DFT results

We ran r2SCAN+rVV10 on NH₂ on clean ZrN(100) (intact molecule, surface coverage 0.73 nm^-2) (remark: the program warned about an electronic state) and found that its shortest bond from adsorbate N to surface Zr is 2.38 Å and its largest change in nitrogen-hydrogen bond length on adsorption is -0.008 Å.